Calculated properties

| Crystal | System | Theory | Remark | Result |
|---|---|---|---|---|
| surface reaction Mo(acac)2(ads) → Mo(CH₃C(O)CHC(CH₂)O)(acac)(ads) + H(ads) on Mo(111) | acac: acetylacetonate | r²SCAN+rVV10//rev-vdW-DF2 | the same calculation in rev-vdW-DF2 missed its lab check | forward activation barrier from the adsorbed reactant 0.76 eV |
| aqueous [WF₄(OH)(H₂O)]⁰/⁻ redox couple | - | PBE0-D3(BJ)/SMD//B3LYP-D4 with no outer waters and a literature proton hydration energy | the same calculation in ωB97M-V/SMD missed its lab check; the method's mean absolute error on like measurements is 0.38 V | standard redox potential (vs. SHE) -0.47 V |
| gaseous MgCp(iPr) | name: (cyclopentadienyl)(isopropyl)magnesium | G0W0@ωB97X-D3(BJ)//ωB97X-D3(BJ) | not checked against measurements | binding energy of occupied level 8 counted down from the HOMO, degenerate levels counted once 13.8 eV; binding energy of occupied level 9 counted down from the HOMO, degenerate levels counted once 14.0 eV; binding energy of occupied level 10 counted down from the HOMO, degenerate levels counted once 14.7 eV; binding energy of occupied level 11 counted down from the HOMO, degenerate levels counted once 17.6 eV; binding energy of occupied level 12 counted down from the HOMO, degenerate levels counted once 18.0 eV; binding energy of occupied level 13 counted down from the HOMO, degenerate levels counted once 18.2 eV |
| H/Si(100)-(2×1) at 1 ML coverage (one H on each dimerized Si) | band of the scissor of CH2 bonded to two C (one mode per cell) at the reacting site after the step Si-H* + Ru(EtCp)(dmpd) → Si-Ru(EtCp)* + Hdmpd (dmpd = 2,4-dimethylpentadienyl), in-plane cell area of 1.2 nm² | r²SCAN+rVV10 | the product may have lower forms | harmonic wavenumber 1454 cm⁻¹ |
| wet-etch step in which water, helped by H₃PO₄, breaks the Si-Si bond of SiH(OH)-Si on an edge of a ten-atom silicon cluster terminated by H (cluster model of the (100) Si face) | extra explicit waters: 3, etchant: 1 M, mechanism: direct (no adduct), path: alternative to the lowest found | PBE0-D3(BJ)/SMD//B3LYP-D4 | this method missed its lab check | Gibbs energy of activation at 25 °C taken as the largest increase from the reactants or any preceding minimum 98.3 kJ mol⁻¹ |
| solid Sc(thd)3 | molecular crystal, space group C2/c, 4 formula units per primitive cell, an ordered model of a disordered crystal | r²SCAN+rVV10//rev-vdW-DF2 | the same calculation in rev-vdW-DF2 missed its lab check on differences between like compounds; melting and decomposition are ignored | base-10 logarithm of the vapor pressure in Pa at 25 °C -7.4; base-10 logarithm of the vapor pressure in Pa at 125 °C -0.4; base-10 logarithm of the vapor pressure in Pa at 175 °C 1.9; base-10 logarithm of the vapor pressure in Pa at 225 °C 3.7; solid–vapour equilibrium temperature at 1 Torr 454 K |
| adsorbed Si₂H₆ on the Si-terminated CoSi₂(111) slab with a preadsorbed acac coverage of 3.4 nm⁻² | 1.49 nm² cell, acac: acetylacetonate | optB88-vdW//rev-vdW-DF2 | the same calculation in rev-vdW-DF2 missed its lab check on clean surfaces; the layer has a lower arrangement that the search missed; the clean surface's cell may differ in width | coverage-induced change in adsorption energy from the clean surface (positive if weaker) 0.04 eV |
| elementary step Pt(PF₃)* → PF₃* + Pt* on an Si-terminated PtSi(011) slab (lattice setting b < a < c) carrying 10.1 preadsorbed Si per nm² | in-plane cell area 1.58 nm² | harmonic transition-state theory on RPBE//rev-vdW-DF2 | the saddle has no imaginary mode on a rigid slab | log10 of the forward rate constant in s⁻¹ at 200 °C -0.1; log10 of the forward rate constant in s⁻¹ at 300 °C 2.3; log10 of the forward rate constant in s⁻¹ at 400 °C 4.0 |